With DFT (PBEsol), we obtain for PbBiO2Cl in No. 63 (biaxially strained by -2% in the (100) plane) a static dielectric constant of 24.